Crystal & Space group & Case & Method & ΔE vs. the undeformed cell [meV/atom] & avg. in-plane stress (+ = tension) [GPa] \\
\hline
ordered Ga$_{0.5}$Al$_{0.5}$As & P3m1 & (0001) plane strained biaxially by +2% & GFN1-xTB (tight binding) & 7.218 & 2.417 \\